Calculated properties

At the PBEsol on r2SCAN+rVV10 geometries level, a freestanding ZrO2 membrane with (101) faces and 6 cation layers, derived from the tetragonal P42/nmc polymorph (indexed on a 3.6 × 3.6 × 5.2 Å cell, bare, doped with 1 Si for Zr per 45 Å² cell, dopants in the middle layers) (remark: not checked against measurements) shows a Si substitution energy referenced to α-cristobalite (taken up) and monoclinic ZrO2 (given off) of 0.791 eV per Si and a doping-induced change in vacuum-level offset (absolute value) of 0.08 eV.
At the one-shot HSE06 on r2SCAN+rVV10 orbitals and geometries level, a free-standing HfO2 slab (parent phase: monoclinic P21/c, orientation: (001), cation layers: 6) (2×1 cell, bare, doped with 1 Si for Hf per 53 Å² cell, dopants in the middle layers) (remark: not checked against measurements) shows a Si substitution energy referenced to α-cristobalite (taken up) and monoclinic HfO2 (given off) of 1.839 eV per Si.
According to r2SCAN on r2SCAN+rVV10 geometries, a free-standing Hf0.5Zr0.5O2 slab (parent phase: monoclinic P21/c, orientation: (-111), cation layers: 6) (Hf and Zr in alternate planes, bare, doped with 1 Si for Hf per 44 Å² cell, dopants in the outermost cation layer) (remark: not checked against measurements) has a Si substitution energy referenced to α-cristobalite (taken up) and monoclinic HfO2 (given off) of 1.040 eV per Si and a change in the vacuum level difference across the slab relative to the undoped slab (surface closer to the dopants minus surface farther away) of 0.73 eV.